DFT results

r2SCAN predicts that CuAu2 (space group C2/m) has an average distance from the Cu site to its 12 nearest neighbors of 2.799 Å.
PBEsol predicts that MoCu2 (space group C2/c) has an average distance from the Cu site to its 12 nearest neighbors of 2.643 Å.
r2SCAN predicts that monoclinic CuAl$_{2}$ (space group P2/m) has an average distance from the Cu site to its 12 nearest neighbors of 2.707 Å.